At the BLYP level, the (0 1 0) face of monoclinic YNbO4 (#13) (16.2 Å film) shows an electron affinity (EA) of 3.57 eV.
According to TM, the (1 1 0) face of tetragonal ordered Ta0.5Nb0.5W0.5Mo0.5 (#99) (11.3 Å film) has a WF of 4.69 eV.
At the DFT (PBEsol) level, the (11-20) face of rhombohedral CdCN2 (#166) (5.3 Å film) shows a surface formation energy of 0.50 J/m².
At the DFT (r2SCAN) level, a neutral Pt-on-Zn antisite in Pt3Pd3Zn (P63/m) (28-atom cell) shows a mean density of states in a window of roughly ±0.4 eV centred on EF of 1.292 states/eV per atom.
At the DFT (PBEsol) level, the (11-20) face of trigonal InSn2Te3 (#164) (4.4 Å film) shows a surface formation energy of 0.26 J/m².
At the hybrid DFT (HSE06) level, Si at the Sb position (Si_Sb) (site 1 of 2) in orthorhombic Ba3Sb2O (#55) (1 in 16) (remark: doubtful: the run may have ended in a false, metastable or unconverged electronic or spin state) shows a calculated largest energy gap near the Fermi level of 0.361 eV and a calculated energy separation between the highest filled and lowest empty states of 0.000 eV.
At the DFT (PBEsol) level, the (110) surface of BaPo (Fm-3m) (7.5 Å film) shows a valence band maximum below the vacuum level of 3.52 eV.
At the r2SCAN+SOC level, the (11-20) surface of BaPd2Au (R-3m) (6.9 Å film) shows a mean density of states in a window of roughly ±0.2 eV centred on EF of 0.375 states/eV per atom.
At the PET-MAD-S 1.6 (machine-learned potential) level, orthorhombic MgCd2Y3Cu3 (#38) shows a transverse wave speed cT in a polycrystalline solid of 2.130 km/s and an elastic Debye temperature θD of 257.5 K.
According to r2SCAN+SOC, the (0001) surface of Ta3W (R-3m) (3.8 Å film) has a WF of 3.81 eV.
According to DFT (PBEsol), tetragonal VCoPtPd (#119) (remark: doubtful) has a K0 of 232 GPa.
At the v2-sregTM level, the (0 1 0) face of orthorhombic Mg2La3Pt2AuIn (#38) (19.7 Å film) shows a mean density of states in a window of roughly ±0.2 eV centred on EF of 0.778 states/eV per atom.